Computed values

Within PET-OMAD-S (machine-learned potential), a Bi_Si center (site 3 of 3) in trigonal ZrSiC2 [P3m1, no. 156] (1/9 substitution) is found to have a substitution energy of 2.73 eV.
Experiment gives bulk As2Se3 (P21/c) a band gap of 1.8 eV. Within HSEsol, a two-dimensional crystal of monoclinic As2Se3 [P21/c, no. 14] (2-layer-thick film) is found to have a calculated band gap of 1.78 eV.
the (100) monoclinic ordered Ge0.75Si0.25 surface [C2/m, no. 12] (19.5 Å layer with hydrogen surface passivation) was studied in HSE06@PBE, where its calculated band gap equals 1.25 eV.
The (110) surface of W [Im-3m] (11.3 Å film) was studied in optB88-vdW, where its density of states within about 0.2 eV of the Fermi level equals 0.692 states/eV per atom.
A neutral Se_S center (site 1 of 2) in monoclinic Cd5S2SeTe2 [Cm, no. 8] (vs. pure elements, 30 atoms/cell) was studied in DFT-LDA, where its formation energy equals 0.18 eV.
Pb substituting for Bi in Ag3Bi [Pm-3m] (1 in 8) was studied in DFT-LDA, where its density of states within about 0.4 eV of the Fermi level equals 0.295 states/eV per atom.
Within DFT (PBE), a S_Cl center in rhombohedral Na2HCl [R-3m, no. 166] (in-plane biaxial strain of -0.8%, (0001) orientation (pseudocubic {111}), 1-in-7 substitution) (remark: doubtful: it includes the strain energy of another functional's geometry) is found to have a substitution energy of 3.33 eV.
orthorhombic Lu2In3N5 [Immm, no. 71] was studied in DFT (PBE), where its volume equals 13.2 Å³/atom.
A Sb_Mg center (site 2 of 2) in rhombohedral ordered Mg0.6Zn0.4O [R-3m, no. 166] (1/12 substitution) was studied in r2SCAN meta-GGA, where its calculated gap between filled and empty levels equals 0.000 eV.
Within PBE+D3(BJ), a sheet of Bi2InSbTe6 [Cm] (2 layers) (remark: doubtful) is found to have an ionization energy of 5.14 eV.
Within DFT-LDA, trigonal InGa5As5Sb [P3m1, no. 156] is found to have a calculated gap between filled and empty levels of 0.000 eV.
tetragonal Sr2TiNbO6 [P4/mmm, no. 123] was studied in DFT-LDA, where its lattice constant a equals 5.542 Å and its lattice constant c equals 3.930 Å.
A neutral Ga_i center in CuPt-type GaAs0.5Sb0.5 (vs. pure elements, 28 atoms/cell) was studied in DFT (PBE), where its formation energy equals 1.60 eV.
rhombohedral InCu3O2 [R-3m, no. 166] was studied in SevenNet-0 (machine-learned potential) (remark: doubtful: it relaxed to a cell whose proportions differ from the given one's by over 8%; without LO-TO splitting), where its highest zone-center phonon frequency equals 572 cm-1.
the (110) L21 MnRh2Sn surface (film thickness 6.6 Å) was studied in DFT-LDA, where its work function equals 4.82 eV.
Within revPBE, orthorhombic Pb4HfZrTi2O12 [Imm2, no. 44] (remark: doubtful: it includes the strain energy of another functional's geometry) is found to have an energy of mixing from Pb2ZrTiO6 and Pb2HfTiO6 in the Amm2 structure of 0.525 meV/atom.
Within DFT (PBEsol), a neutral N vacancy (site 1 of 4) in Sc5InN6 [P2/m] (24-atom cell, from the pure elements) is found to have a formation energy of 2.38 eV.
the (001) monoclinic TiGe2O6 surface [C2, no. 5] (film thickness 11.6 Å) was studied in DFT (PBEsol) (remark: doubtful: the cells may differ in a second way, such as a distortion that only some of them made, so their differences needn't come from the stated change), where its electron affinity equals 4.92 eV.
triclinic Y2AlGa3N6 [P1, no. 1] was studied in DFT (PBEsol), where its mean electron effective mass equals 0.71 m_e.
Within DFT (PBEsol), the (110) tetragonal ordered Mg0.8Zn0.2O surface [I4/m, no. 87] (film thickness 9.4 Å) is found to have an ionization energy of 4.79 eV.
hexagonal InAlO3 [P63/mmc, no. 194] was studied in DFT (PBEsol), where its volume equals 10.9 Å³/atom.
A neutral P_i center in orthorhombic ordered GaP0.25Sb0.75 [Amm2, no. 38] (vs. pure elements, 32 atoms/cell) was studied in SevenNet-l3i5 (machine-learned potential), where its formation energy equals 1.18 eV.
the (110) tetragonal TiVFe2 surface [P4/mmm, no. 123] (film thickness 4.1 Å) was studied in DFT (PBEsol), where its density of states within about 0.2 eV of the Fermi level equals 1.156 states/eV per atom.
Within HSE06 hybrid DFT, Ga substituting for W in a sheet of WSe2 (1 in 12) (remark: doubtful: the run may have ended in a false, metastable or unconverged electronic or spin state) is found to have an ionization energy of 5.26 eV.
Ni2GeSi [Pmn21] was studied in DFT (PBEsol), where its volume equals 12.5 Å³/atom.
Within DFT (PBE), Ag substituting for Cu in CuTe2 [Pa-3] (1 in 8) is found to have a lattice constant a of 6.702 Å, a mean distance from the doped site to its 6 nearest neighbours of 2.917 Å and a change in volume per atom of 2.214 %.
Sb substituting for Cd (next to 4 Se) in Cd3Se2Te [P63mc] (1 in 18) was studied in r2SCAN meta-GGA, where its lattice constant a equals 4.479 Å, its lattice constant c equals 21.76 Å, its mean distance from the doped site to its 4 nearest neighbours equals 2.862 Å and its change in volume per atom equals 1.717 %.
orthorhombic YCo2Ni2B [C222, no. 21] was studied in SevenNet-l3i5 (machine-learned potential), where its bulk modulus equals 162 GPa.
Experiment gives ZnSiO3 (phase not stated) a formation enthalpy of -1262 kJ/mol, or -2.616 eV/atom. Within SevenNet-0 (machine-learned potential), monoclinic ZnSiO3 [C2/m, no. 12] is found to have a formation energy of -2.09 eV/atom.
Within DFT (PBE), the (110) surface of WCrN2 [I4mm] (3.9 Å film) (remark: doubtful) is found to have a mean distance to the nearest neighbour of 1.897 Å, a distance between the film's outermost nuclei of 2.170 Å and a shortest distance between two atoms of 1.807 Å.
the (010) orthorhombic CaSn surface [Cmcm, no. 63] (film thickness 22.9 Å) was studied in DFT (PBEsol), where its density of states within about 0.2 eV of the Fermi level equals 0.463 states/eV per atom.
the (001) monoclinic AlPO4 surface [P21, no. 4] (film thickness 4.5 Å) was studied in DFT (PBE), where its electron affinity equals 2.73 eV.